Calculations on the Tl₆Sr₅Na(100) surface [Immm, orthorhombic] with DFT-r2SCAN yield a surface energy of 0.54 J/m^2.
Calculations on Rh2O3(II)-type aluminum(III) oxide with DFT-r2SCAN yield a bulk modulus of 256 GPa. In experiments on Al2O3 (corundum, R-3c), the bulk modulus is 257 GPa.
With rev-vdW-DF2, we obtain for Ga8AlGe3Br32 [C2/m] a cell volume per atom of 32.5 Å³/atom.
Calculations on SrGaGe [P63/mmc] with r²SCAN+rVV10 yield a cell volume per atom of 24.5 Å³/atom.